First-principles data

* Ruddlesden-Popper Sr4Ti3O10, (001) film at -3% biaxial strain, space group Cmce, the ideal Ruddlesden-Popper cell's axes a ≤ b: PBEsol on r2SCAN+rVV10 geometries (remark: not checked against measurements; the Ruddlesden-Popper cell can't hold tilts that may lower it) mean Born effective charge Z*aa of Sr 2.46 e, mean Born charge of strontium in the b direction 2.46 e, ⟨Z*cc⟩ of Sr 2.68 e, mean Born effective charge Z*aa of Ti 7.37 e, mean Born charge of titanium in the b direction 7.37 e, ⟨Z*cc⟩ of Ti 5.76 e
* Bi2Ir2O7 (Fd-3m), r2SCAN structure: GGA-PBEsol mean Fermi velocity vF 3.24 ×10⁵ m/s
* α-quartz SiO2 (P3221), interstitial F, charge 0, spin 1/2, about C1 symmetry, nucleus: F with 1 Si at 1.62 Å, part of the defect, 3.64 Å from the atom with the most spin: PBEsol on HSE06 geometries Voronoi spin population of the atom 0.014 electrons
* amorphous oxide with a metal composition of In:Ga:Zn = 1:3:6, Ga atom (bonded to 4 O; 3.45 Å from the defect) at interstitial H (charge -1; as H on metal; nearest metals Zn at 1.6 Å, Zn at 1.7 Å, Ga at 2.3 Å, Zn at 2.8 Å and In at 3.1 Å): r2SCAN meta-GGA (remark: not checked against measurements; a learned potential made the glass; usually not the lowest form at this charge; without the cell's charged background, about 0.2 eV higher per unit of positive charge; with the core hole its sign may differ) Ga 1s BE shift (initial state only) vs. mean Ga BE of the defect-free film 0.29 eV, initial-state Ga 1s core-level shift (CLS) from the same atom's binding energy in the pristine structure -0.08 eV